DFT results

* gas-phase dissociative attachment (e + GaCl(NH2)2 → NH2 + GaCl(NH2)⁻): CCSD(T)//ωB97X-D3(BJ) (remark: not checked against measurements) thermochemical threshold energy at 0 K 1.52 eV
* gas-phase dissociative electron attachment e⁻ + AsHMe2 → AsMe2⁻ + H: r²SCAN-D4//ωB97X-D3(BJ) (remark: not checked against measurements) thermochemical threshold energy at 0 K 2.40 eV
* the gas-phase dissociative ionization e⁻ + InMe2Ph → InMePh⁺ + CH3 + 2 e⁻: ωB97M-V//ωB97X-D3(BJ) (remark: not checked against measurements) thermochemical threshold energy at 0 K 8.56 eV
* gas-phase ion-pair formation e⁻ + SnCl2(NMe2)2 → SnCl(NMe2)2⁺ + Cl⁻ + e⁻: ωB97M-V//ωB97X-D3(BJ) (remark: not checked against measurements; a ground state's spin is unsure) thermochemical threshold energy at 0 K 7.09 eV
* the gas-phase dissociative electron attachment e⁻ + Ta(NH2)5 → Ta(NH2)4⁻ + NH2: r²SCAN-D4//ωB97X-D3(BJ) (remark: not checked against measurements) thermochemical threshold energy at 0 K 3.87 eV
* gas-phase dissociative electron attachment e⁻ + YH(OEt)2 → YH(OEt) + OEt⁻: PBE0-D3(BJ)//ωB97X-D3(BJ) (remark: not checked against measurements) thermochemical threshold energy at 0 K 3.20 eV
* gas-phase electron-impact dissociative ionization NbH3 + e⁻ → H⁺ + NbH2 + 2e⁻: B2GP-PLYP-D3(BJ)//ωB97X-D3(BJ) (remark: not checked against measurements; a structure keeps a stray imaginary mode) thermochemical threshold energy at 0 K 16.24 eV
* electron-impact ion-pair formation from gas-phase SO(OH)2 yielding SO(OH)⁺ and OH⁻, parent molecule: sulfurous acid: PBE0-D3(BJ)//ωB97X-D3(BJ) (remark: not checked against measurements) thermochemical threshold energy at 0 K 10.38 eV
* the gas-phase dissociative electron attachment e⁻ + Rh(MeCp)(CO) → Rh(CO) + MeCp⁻: PBE0-D3(BJ)//ωB97X-D3(BJ) (remark: not checked against measurements; a ground state's spin is unsure) thermochemical threshold energy at 0 K 1.35 eV
* the gas-phase dissociative electron attachment e⁻ + SbH2(NH2) → SbH(NH2)⁻ + H: B2GP-PLYP-D3(BJ)//ωB97X-D3(BJ) (remark: not checked against measurements) thermochemical threshold energy at 0 K 1.63 eV
* the gas-phase dissociative ionization e⁻ + SnMeCl → SnCl + CH3⁺ + 2 e⁻: r²SCAN-D4//ωB97X-D3(BJ) (remark: not checked against measurements) thermochemical threshold energy at 0 K 12.33 eV
* the gas-phase dissociative ionization e⁻ + SiH3OO → O2⁺ + SiH3 + 2 e⁻, parent molecule: silylperoxyl radical: CCSD(T)//ωB97X-D3(BJ) (remark: not checked against measurements) thermochemical threshold energy at 0 K 14.13 eV